CCSD(T)//PBE0-D3(BJ) predicts that the gas-phase reaction Co(CO)3(NO) → Co(CO)3 + NO (remark: not checked against measurements; a large T1 diagnostic; the program warned about an electronic state) has a molar enthalpy of reaction at 298 K of 246.4 kJ mol⁻¹.
CCSD(T)//ωB97X-D3(BJ) gives the exchange reaction InCl3(g) + SiH2I2(g) → InCl2I(g) + SiH2ClI(g) (remark: not checked against measurements) an enthalpy change from reactants to products at 298 K of -44.5 kJ mol⁻¹.
r2SCAN-D4//ωB97X-D3(BJ) predicts that the homogeneous gas-phase protolytic reaction between WOF4 and HBr producing WOBrF3 and HF (remark: the same calculation in ωB97M-V missed its lab check on transition metals' reaction enthalpies) has an enthalpy change from reactants to products at 298 K of 31.4 kJ mol⁻¹.
PW6B95-D3(BJ)//ωB97X-D3(BJ) gives the gas-phase ligand exchange Hf(CH3O)4 + SiH2Cl2 → Hf(CH3O)3Cl + SiH2ClOCH3 (remark: not checked against measurements) an enthalpy change from reactants to products at 298 K of -50.8 kJ mol⁻¹.
r2SCAN-D4//ωB97X-D3(BJ) predicts that the homogeneous gas-phase protolytic reaction between Ta(CH3)3ClF and HF producing Ta(CH3)3F2 and HCl (remark: the same calculation in ωB97M-V missed its lab check on transition metals' reaction enthalpies) has an enthalpy change from reactants to products at 298 K of -38.6 kJ mol⁻¹.
CCSD(T)//ωB97X-D3(BJ) gives the homogeneous gas-phase protolytic reaction between RuOF4 and CH3OH producing RuO(CH3O)F3 and HF (remark: the same calculation in ωB97M-V missed its lab check on transition metals' reaction enthalpies) an enthalpy change from reactants to products at 298 K of -65.2 kJ mol⁻¹.
ωB97M-V//ωB97X-D3(BJ) predicts that the gas-phase abstraction Pt(CH3)2(cod) + O → Pt(cyclo[CH2CH2CHCHCH2CHCHCH])(CH3)2 + OH (cod: 1,5-cyclooctadiene) (remark: this method missed its lab check on transition metals' reaction enthalpies) has an enthalpy change from reactants to products at 298 K of -56.0 kJ mol⁻¹, a Gibbs free energy of the products relative to the reactants at 100 °C and 1 bar of -70.3 kJ mol⁻¹, a Gibbs free energy of the products relative to the reactants at 200 °C and 1 bar of -74.4 kJ mol⁻¹, a Gibbs free energy of the products relative to the reactants at 300 °C and 1 bar of -78.5 kJ mol⁻¹ and a Gibbs free energy of the products relative to the reactants at 400 °C and 1 bar of -82.7 kJ mol⁻¹.
PW6B95-D3(BJ)//ωB97X-D3(BJ) gives the gas-phase ligand exchange Nb(N(CH3)2)5 + AlH(CH3)2 → NbH(N(CH3)2)4 + Al(N(CH3)2)(CH3)2 (remark: not checked against measurements) an enthalpy change from reactants to products at 298 K of -30.0 kJ mol⁻¹.
CCSD(T)//ωB97X-D3(BJ) gives the homogeneous gas-phase protolytic reaction between SiH2I2 and CH3C(O)OH producing SiHI2OC(CH3)(O) and H2 an enthalpy change from reactants to products at 298 K of -76.1 kJ mol⁻¹.
ωB97M-V//PBE0-D3(BJ) predicts that the gas-phase reaction CH2CCHCHCHCCH → CHCCHCCHCCH + H2 (remark: not checked against measurements) has a molar enthalpy of reaction at 298 K of 207.1 kJ mol⁻¹.
ωB97M-V//ωB97X-D3(BJ) predicts that the homogeneous gas-phase protolytic reaction between ZrH2F2 and H2 producing ZrH3F and HF (remark: this method missed its lab check on transition metals' reaction enthalpies) has an enthalpy change from reactants to products at 298 K of 229.6 kJ mol⁻¹, a Gibbs free energy of the products relative to the reactants at 100 °C and 1 bar of 223.3 kJ mol⁻¹, a Gibbs free energy of the products relative to the reactants at 200 °C and 1 bar of 221.9 kJ mol⁻¹, a Gibbs free energy of the products relative to the reactants at 300 °C and 1 bar of 220.5 kJ mol⁻¹ and a Gibbs free energy of the products relative to the reactants at 400 °C and 1 bar of 219.2 kJ mol⁻¹.
PBE0-D3(BJ)//ωB97X-D3(BJ) gives the gas-phase abstraction ZrF4 + SiCl3 → ZrF3 + SiCl3F (remark: the same calculation in ωB97M-V missed its lab check on transition metals' reaction enthalpies) an enthalpy change from reactants to products at 298 K of 17.3 kJ mol⁻¹.
ωB97M-V//ωB97X-D3(BJ) predicts that the gas-phase ligand exchange CuI + Al(N(CH3)2)3 → Cu(N(CH3)2) + Al(N(CH3)2)2I (remark: not checked against measurements) has an enthalpy change from reactants to products at 298 K of 125.8 kJ mol⁻¹, a Gibbs free energy of the products relative to the reactants at 100 °C and 1 bar of 113.2 kJ mol⁻¹, a Gibbs free energy of the products relative to the reactants at 200 °C and 1 bar of 109.7 kJ mol⁻¹, a Gibbs free energy of the products relative to the reactants at 300 °C and 1 bar of 106.2 kJ mol⁻¹ and a Gibbs free energy of the products relative to the reactants at 400 °C and 1 bar of 102.8 kJ mol⁻¹.
ωB97M-V//ωB97X-D3(BJ) gives the homogeneous gas-phase protolytic reaction between SiHCl3 and HBr producing SiHBrCl2 and HCl an enthalpy change from reactants to products at 298 K of 7.2 kJ mol⁻¹, a Gibbs free energy of the products relative to the reactants at 100 °C and 1 bar of 4.0 kJ mol⁻¹, a Gibbs free energy of the products relative to the reactants at 200 °C and 1 bar of 3.1 kJ mol⁻¹, a Gibbs free energy of the products relative to the reactants at 300 °C and 1 bar of 2.3 kJ mol⁻¹ and a Gibbs free energy of the products relative to the reactants at 400 °C and 1 bar of 1.4 kJ mol⁻¹.
PBE0-D3(BJ)//ωB97X-D3(BJ) gives the gas-phase protolysis TiHCpCl2 + H2 → TiH2CpCl + HCl (remark: the same calculation in ωB97M-V missed its lab check on transition metals' reaction enthalpies) an enthalpy change from reactants to products at 298 K of 181.1 kJ mol⁻¹.
PW6B95-D3(BJ)//ωB97X-D3(BJ) gives the gas-phase ligand exchange GeCl4 + SiF4 → GeCl3F + SiClF3 (remark: not checked against measurements) an enthalpy change from reactants to products at 298 K of 59.9 kJ mol⁻¹.